PBEsol run on SrB6 (space group #221), -2.4% strain along [110], no Poisson relaxation finished: lowest optical-branch frequency at the BZ center (negative for an imaginary mode) = 158.9 cm^-1
Vashishta (force field) run on 2H-SiC (space group P63mc), +0.75% biaxial strain in the (0001) plane finished: lowest optical-branch frequency at the BZ center (negative for an imaginary mode) = 265.4 cm^-1
PBEsol run on Ge2CO2, two-dimensional (2D) nanosheet finished: lowest optical-branch frequency at the BZ center (negative for an imaginary mode) = 166.0 cm^-1
SevenNet-l3i5 (machine-learned potential) run on GeS2, sheet, -0.8% biaxial strain in its plane finished: lowest optical-branch frequency at the BZ center (negative for an imaginary mode) = 116.2 cm^-1
PBE run on BaS2 (space group #15) finished: lowest optical-branch frequency at the BZ center (negative for an imaginary mode) = 64.80 cm^-1
PET-OMat-S (machine-learned potential) run on IrCu (space group #187), (0001) biaxial strain, ε = +0.75% finished: lowest optical-branch frequency at the BZ center (negative for an imaginary mode) = 91.90 cm^-1
PBE+D3(BJ) run on ordered AlSe0.75S0.25 (space group #156) finished: lowest optical-branch frequency at the BZ center (negative for an imaginary mode) = 22.12 cm^-1, relative permittivity εr (electronic contribution, averaged over directions) = 6.547
PET-OMat-S (machine-learned potential) run on ordered AlP0.5As0.5 (space group #160) finished: lowest optical-branch frequency at the BZ center (negative for an imaginary mode) = 86.51 cm^-1
PET-OMat-S (machine-learned potential) run on InSb (space group #123), keeping the BiSb lattice finished: lowest optical-branch frequency at the BZ center (negative for an imaginary mode) = -31.44 cm^-1
SevenNet-l3i5 (machine-learned potential) run on BaAg2ZrTe4 (space group #35) finished: lowest optical-branch frequency at the BZ center (negative for an imaginary mode) = -38.57 cm^-1
MACE-MPA-0 (machine-learned potential) run on NaNbNCl (space group P-6m2) finished: lowest optical-branch frequency at the BZ center (negative for an imaginary mode) = -109.1 cm^-1
PBEsol run on Lu2O2S (space group P-3m1) finished: lowest optical-branch frequency at the BZ center (negative for an imaginary mode) = 102.5 cm^-1, relative permittivity εr (electronic contribution, averaged over directions) = 5.424, long-wavelength index of refraction (isotropic average) = 2.329, extraordinary minus ordinary refractive index = -0.030
PBEsol run on InCu3O2 (space group #166), (0001) biaxial strain, ε = +3.6% finished: lowest optical-branch frequency at the BZ center (negative for an imaginary mode) = 68.19 cm^-1
MACE-MPA-0 (machine-learned potential) run on Th2PdAu3 (space group #187) finished: lowest optical-branch frequency at the BZ center (negative for an imaginary mode) = 39.27 cm^-1
PET-OMAD-S (machine-learned potential) run on MgW (space group #65) finished: lowest optical-branch frequency at the BZ center (negative for an imaginary mode) = 103.6 cm^-1
PBEsol run on Sn6O (space group #162) finished: lowest optical-branch frequency at the BZ center (negative for an imaginary mode) = -97.27 cm^-1
SevenNet-l3i5 (machine-learned potential) run on LiNiO6Br (space group P312) finished: lowest optical-branch frequency at the BZ center (negative for an imaginary mode) = 78.95 cm^-1
PBE run on 2H-ZnS, (0001) biaxial strain, ε = +1% finished: lowest optical-branch frequency at the BZ center (negative for an imaginary mode) = 67.46 cm^-1, relative permittivity εr (electronic contribution, averaged over directions) = 5.853 [measured: unstrained ZnS (cubic, F-43m): electronic permittivity 5.1 (298 K)]
rev-vdW-DF2 run on GeS (space group R3m), -3% biaxial strain in the (0001) plane finished: lowest optical-branch frequency at the BZ center (negative for an imaginary mode) = 161.7 cm^-1
PET-OMat-S (machine-learned potential) run on zinc-blende AlP (space group F-43m), -4.5% uniaxial strain along [110], other dimensions held finished: lowest optical-branch frequency at the BZ center (negative for an imaginary mode) = 443.9 cm^-1
AM05 run on ordered Si0.125Ge0.875 (space group #215) finished: lowest optical-branch frequency at the BZ center (negative for an imaginary mode) = 68.05 cm^-1
PBEsol run on Sr2NI (space group #166) finished: lowest optical-branch frequency at the BZ center (negative for an imaginary mode) = 65.93 cm^-1
r2SCAN run on MoAl (space group #65), +3% uniaxial deformation along [100] finished: lowest optical-branch frequency at the BZ center (negative for an imaginary mode) = 116.6 cm^-1
PET-OMAD-S (machine-learned potential) run on Cd5Be3Te8 (space group #8) finished: lowest optical-branch frequency at the BZ center (negative for an imaginary mode) = 22.20 cm^-1
PBE run on HgSnSe2 (space group #166) finished: lowest optical-branch frequency at the BZ center (negative for an imaginary mode) = 56.96 cm^-1
PBEsol run on Ba2BiTaO6 (space group #148) finished: lowest optical-branch frequency at the BZ center (negative for an imaginary mode) = 16.61 cm^-1
r2SCAN run on NbGe2 (space group #139) finished: lowest optical-branch frequency at the BZ center (negative for an imaginary mode) = 155.4 cm^-1
PBEsol run on ordered Mg0.5Hg0.5O (space group #156) finished: lowest optical-branch frequency at the BZ center (negative for an imaginary mode) = 31.94 cm^-1
LDA run on rock-salt PbSe, +0.8% uniaxial deformation along [110] finished: lowest optical-branch frequency at the BZ center (negative for an imaginary mode) = 26.54 cm^-1
PBE run on ScTl3C3 (space group #194) finished: lowest optical-branch frequency at the BZ center (negative for an imaginary mode) = -195.9 cm^-1
Stillinger-Weber (force field) run on wurtzite CdS (space group #186), sheared by +6.75% between the [0001] and [1-100] axes finished: lowest optical-branch frequency at the BZ center (negative for an imaginary mode) = 94.40 cm^-1
PET-MAD-S 1.6 (machine-learned potential) run on RuB2 (space group Pmmn), -1.6% uniaxial strain along [100] finished: lowest optical-branch frequency at the BZ center (negative for an imaginary mode) = 136.6 cm^-1